DFT results

When AlO(OH) (Cmc21) is calculated with r2SCAN and r2SCAN+rVV10 (remark: signs depend on the cell's orientation), the electro-optical coefficient r42 is -2.06 pm/V, the electro-optical coefficient r23 is -1.60 pm/V, the electro-optical coefficient r33 is -1.22 pm/V, the electro-optical coefficient r13 is -0.34 pm/V and the electro-optical coefficient r51 is 0.10 pm/V.

We ran r2SCAN meta-GGA on ZnAlBS₄ (No. 82) (remark: signs depend on the cell's orientation) and found that its electro-optical coefficient r41 is 1.60 pm/V, its electro-optical coefficient r63 is 0.83 pm/V, its electro-optical coefficient r51 is 0.19 pm/V and its electro-optical coefficient r13 is -0.01 pm/V.

We ran r2SCAN meta-GGA on SrGeS₂ (No. 6) (remark: signs depend on the cell's orientation) and found that its electro-optical coefficient r23 is 1.68 pm/V, its electro-optical coefficient r53 is -1.47 pm/V, its electro-optical coefficient r33 is -1.09 pm/V and its electro-optical coefficient r13 is 1.03 pm/V.

When Ba3Sr9Al4O16F4 (P422) is calculated with r2SCAN meta-GGA (remark: signs depend on the cell's orientation), the electro-optical coefficient r41 is -0.24 pm/V.

When Mg3HgS4 (P-43m) is calculated with r2SCAN meta-GGA (remark: signs depend on the cell's orientation), the electro-optical coefficient r41 is -3.18 pm/V.

We ran r2SCAN and r2SCAN+rVV10 on In2SeS2 (I41md) (remark: signs depend on the cell's orientation) and found that its electro-optical coefficient r33 is -2.44 pm/V, its electro-optical coefficient r51 is -1.00 pm/V and its electro-optical coefficient r13 is 0.17 pm/V.

We ran r2SCAN and r2SCAN+rVV10 on Ga₃AsTe₂Se (No. 8) (remark: signs depend on the cell's orientation) and found that its electro-optical coefficient r42 is 4.04 pm/V, its electro-optical coefficient r23 is 3.78 pm/V, its electro-optical coefficient r31 is 3.53 pm/V, its electro-optical coefficient r53 is 3.12 pm/V, its electro-optical coefficient r21 is 2.41 pm/V and its electro-optical coefficient r62 is 2.10 pm/V.

When Li2In2SiS6 (Cc) is calculated with r2SCAN meta-GGA (remark: signs depend on the cell's orientation), the electro-optical coefficient r11 is -1.68 pm/V, the electro-optical coefficient r53 is 1.08 pm/V, the electro-optical coefficient r31 is 1.07 pm/V, the electro-optical coefficient r33 is 1.04 pm/V, the electro-optical coefficient r51 is -0.76 pm/V and the electro-optical coefficient r42 is -0.48 pm/V.